Cu2ZrTeSeS (C2/m) by DFT (r2SCAN) => S rms displacement from equilibrium along a, ⟨u_a²⟩^(1/2), at 298 K 0.101 angstrom, rms displacement u_rms of S along [010] at T = 298 K 0.103 angstrom, rms vibrational amplitude of sulfur in the c direction at 298 K 0.102 angstrom
Rb2FeF5 (Pnma) by r2SCAN+U => F rms displacement from equilibrium along a, ⟨u_a²⟩^(1/2), at 298 K 0.141 angstrom, rms displacement u_rms of F along [010] at T = 298 K 0.129 angstrom, rms vibrational amplitude of fluorine in the c direction at 298 K 0.137 angstrom
NiFe2(PO4)2 (P21/c) by r2SCAN+U => Ni rms displacement from equilibrium along a, ⟨u_a²⟩^(1/2), at 298 K 0.082 angstrom, rms displacement u_rms of Ni along [010] at T = 298 K 0.067 angstrom, rms vibrational amplitude of nickel in the c direction at 298 K 0.076 angstrom, Fe rms displacement from equilibrium along a, ⟨u_a²⟩^(1/2), at 298 K 0.074 angstrom, rms displacement u_rms of Fe along [010] at T = 298 K 0.081 angstrom, rms vibrational amplitude of iron in the c direction at 298 K 0.078 angstrom
K6CdTe4 (P63mc) by r2SCAN+rVV10 => rms vibrational amplitude of potassium in the c direction at 298 K 0.209 angstrom, rms displacement of K perpendicular to c at 298 K 0.175 angstrom, rms vibrational amplitude of cadmium in the c direction at 298 K 0.170 angstrom, rms displacement of Cd perpendicular to c at 298 K 0.138 angstrom, rms vibrational amplitude of tellurium in the c direction at 298 K 0.178 angstrom, rms displacement of Te perpendicular to c at 298 K 0.145 angstrom
Co3(BO3)2 (P21212) by r2SCAN+U => O rms displacement from equilibrium along a, ⟨u_a²⟩^(1/2), at 298 K 0.070 angstrom, rms displacement u_rms of O along [010] at T = 298 K 0.084 angstrom, rms vibrational amplitude of oxygen in the c direction at 298 K 0.075 angstrom
La2SiO5 (P21/c) by DFT (r2SCAN) => O rms displacement from equilibrium along a, ⟨u_a²⟩^(1/2), at 298 K 0.089 angstrom, rms displacement u_rms of O along [010] at T = 298 K 0.092 angstrom, rms vibrational amplitude of oxygen in the c direction at 298 K 0.097 angstrom
Cs2LiNbS4 (P-1) by r2SCAN+rVV10 => Nb rms displacement from equilibrium along a, ⟨u_a²⟩^(1/2), at 298 K 0.116 angstrom, rms displacement u_rms of Nb along [010] at T = 298 K 0.129 angstrom, rms vibrational amplitude of niobium in the c direction at 298 K 0.118 angstrom, S rms displacement from equilibrium along a, ⟨u_a²⟩^(1/2), at 298 K 0.156 angstrom, rms displacement u_rms of S along [010] at T = 298 K 0.167 angstrom, rms vibrational amplitude of sulfur in the c direction at 298 K 0.153 angstrom
Cs2Te (Pnma) by r2SCAN+rVV10 => Cs rms displacement from equilibrium along a, ⟨u_a²⟩^(1/2), at 298 K 0.254 angstrom, rms displacement u_rms of Cs along [010] at T = 298 K 0.206 angstrom, rms vibrational amplitude of cesium in the c direction at 298 K 0.205 angstrom, Te rms displacement from equilibrium along a, ⟨u_a²⟩^(1/2), at 298 K 0.231 angstrom, rms displacement u_rms of Te along [010] at T = 298 K 0.176 angstrom, rms vibrational amplitude of tellurium in the c direction at 298 K 0.179 angstrom
Ca3AlP3 (Cmce) by DFT (r2SCAN) => P rms displacement from equilibrium along a, ⟨u_a²⟩^(1/2), at 298 K 0.093 angstrom, rms displacement u_rms of P along [010] at T = 298 K 0.104 angstrom, rms vibrational amplitude of phosphorus in the c direction at 298 K 0.093 angstrom
CsFeI3 (C2/c) by r2SCAN+U+rVV10 => Cs rms displacement from equilibrium along a, ⟨u_a²⟩^(1/2), at 298 K 0.187 angstrom, rms displacement u_rms of Cs along [010] at T = 298 K 0.190 angstrom, rms vibrational amplitude of cesium in the c direction at 298 K 0.222 angstrom, Fe rms displacement from equilibrium along a, ⟨u_a²⟩^(1/2), at 298 K 0.147 angstrom, rms displacement u_rms of Fe along [010] at T = 298 K 0.151 angstrom, rms vibrational amplitude of iron in the c direction at 298 K 0.161 angstrom
Na3DyCl6 (P21/c) by r2SCAN+rVV10 => Cl rms displacement from equilibrium along a, ⟨u_a²⟩^(1/2), at 298 K 0.167 angstrom, rms displacement u_rms of Cl along [010] at T = 298 K 0.158 angstrom, rms vibrational amplitude of chlorine in the c direction at 298 K 0.178 angstrom
La4N2Te2Se (C2/m) by r2SCAN+rVV10 => Te rms displacement from equilibrium along a, ⟨u_a²⟩^(1/2), at 298 K 0.103 angstrom, rms displacement u_rms of Te along [010] at T = 298 K 0.101 angstrom, rms vibrational amplitude of tellurium in the c direction at 298 K 0.101 angstrom, Se rms displacement from equilibrium along a, ⟨u_a²⟩^(1/2), at 298 K 0.088 angstrom, rms displacement u_rms of Se along [010] at T = 298 K 0.088 angstrom, rms vibrational amplitude of selenium in the c direction at 298 K 0.094 angstrom
FeAs2O6 (C2/m) by r2SCAN+U => Fe rms displacement from equilibrium along a, ⟨u_a²⟩^(1/2), at 298 K 0.075 angstrom, rms displacement u_rms of Fe along [010] at T = 298 K 0.074 angstrom, rms vibrational amplitude of iron in the c direction at 298 K 0.071 angstrom, As rms displacement from equilibrium along a, ⟨u_a²⟩^(1/2), at 298 K 0.052 angstrom, rms displacement u_rms of As along [010] at T = 298 K 0.052 angstrom, rms vibrational amplitude of arsenic in the c direction at 298 K 0.065 angstrom
BaIn2Te2S2 (Cccm) by r2SCAN+rVV10 => Ba rms displacement from equilibrium along a, ⟨u_a²⟩^(1/2), at 298 K 0.152 angstrom, rms displacement u_rms of Ba along [010] at T = 298 K 0.113 angstrom, rms vibrational amplitude of barium in the c direction at 298 K 0.140 angstrom, In rms displacement from equilibrium along a, ⟨u_a²⟩^(1/2), at 298 K 0.099 angstrom, rms displacement u_rms of In along [010] at T = 298 K 0.146 angstrom, rms vibrational amplitude of indium in the c direction at 298 K 0.137 angstrom
La5Nb2O12 (C2/m) by DFT (r2SCAN) => La rms displacement from equilibrium along a, ⟨u_a²⟩^(1/2), at 298 K 0.069 angstrom, rms displacement u_rms of La along [010] at T = 298 K 0.072 angstrom, rms vibrational amplitude of lanthanum in the c direction at 298 K 0.069 angstrom, Nb rms displacement from equilibrium along a, ⟨u_a²⟩^(1/2), at 298 K 0.061 angstrom, rms displacement u_rms of Nb along [010] at T = 298 K 0.068 angstrom, rms vibrational amplitude of niobium in the c direction at 298 K 0.072 angstrom
Cs2H6TeO6Cl2 (P21/c) by DFT (r2SCAN) => Te rms displacement from equilibrium along a, ⟨u_a²⟩^(1/2), at 298 K 0.135 angstrom, rms displacement u_rms of Te along [010] at T = 298 K 0.129 angstrom, rms vibrational amplitude of tellurium in the c direction at 298 K 0.121 angstrom, Cl rms displacement from equilibrium along a, ⟨u_a²⟩^(1/2), at 298 K 0.159 angstrom, rms displacement u_rms of Cl along [010] at T = 298 K 0.161 angstrom, rms vibrational amplitude of chlorine in the c direction at 298 K 0.165 angstrom